Ge₂S₃Se, two-dimensional crystal, in the unit cell of Sn₂S₃Se; HSE06@PBE (remark: doubtful); conduction band minimum below the vacuum level 5.99 eV
ZrSe₂ (zirconium selenide), two-dimensional crystal; HSE06@PBE; conduction band minimum below the vacuum level 4.69 eV
MoTe2, sheet, +6% biaxial strain in its plane; PBE; conduction band minimum below the vacuum level 4.46 eV
GeSe, two-dimensional crystal, +1.5% in-plane biaxial strain; PBEsol; conduction band minimum below the vacuum level 3.49 eV
GeSSe, two-dimensional crystal, -1.5% in-plane biaxial strain; PW91 (remark: doubtful); conduction band minimum below the vacuum level 5.88 eV
ZnAl₂S₄ (zinc aluminum sulfide), two-dimensional crystal; SCAN; conduction band minimum below the vacuum level 3.35 eV
AgBr (silver bromide), two-dimensional crystal; vdW-DF; conduction band minimum below the vacuum level 4.59 eV
Hf₂S₃Se₃Sn, two-dimensional crystal; SCAN (remark: doubtful); conduction band minimum below the vacuum level 5.52 eV
WS₂ (tungsten sulfide), two-dimensional crystal; HSE06@PBE; conduction band minimum below the vacuum level 3.35 eV
SSeZr, two-dimensional crystal; PBEsol; conduction band minimum below the vacuum level 5.25 eV
AsScSe₂Te, two-dimensional crystal, in the unit cell of ScSbSe₂Te; AM05 (remark: doubtful); conduction band minimum below the vacuum level 4.62 eV
TlGaTe2, sheet; PBE (remark: doubtful); conduction band minimum below the vacuum level 3.97 eV
HfZrSe₄ (hafnium zirconium selenide), two-dimensional crystal, +1.6% in-plane biaxial strain; PBEsol; conduction band minimum below the vacuum level 5.09 eV
GeSb₂Te₄, two-dimensional crystal; PBEsol; conduction band minimum below the vacuum level 4.17 eV
Br₂GeLa₂, two-dimensional crystal, +1.6% in-plane biaxial strain; HSE06@PBE; conduction band minimum below the vacuum level 3.91 eV
Bi₂SbScTe₆, two-dimensional crystal; HSE06 (remark: doubtful); conduction band minimum below the vacuum level 4.47 eV
HfPtS₄ (hafnium platinum sulfide), two-dimensional crystal, +1% in-plane biaxial strain; PBE; conduction band minimum below the vacuum level 5.17 eV
CGe, two-dimensional crystal; revPBE+D3(BJ); conduction band minimum below the vacuum level 2.56 eV
MoO₃ (molybdenum oxide), two-dimensional crystal; WC; conduction band minimum below the vacuum level 6.78 eV
Pt₃S₂Se₃Te, two-dimensional crystal, -2% in-plane biaxial strain; PBEsol; conduction band minimum below the vacuum level 4.25 eV
PtS₃SeZr, two-dimensional crystal; PBE (remark: doubtful); conduction band minimum below the vacuum level 5.25 eV
Sb₂SnTe₄, two-dimensional crystal; PBEsol; conduction band minimum below the vacuum level 4.42 eV
ZrSn₂PtSe₈ (zirconium tin platinum selenide), two-dimensional crystal, +1.5% in-plane biaxial strain; PBE0@PBE; conduction band minimum below the vacuum level 5.06 eV
MgCl₂ (magnesium chloride), two-dimensional crystal, in the unit cell of MgBr₂; HSE06@PBE; conduction band minimum below the vacuum level 2.22 eV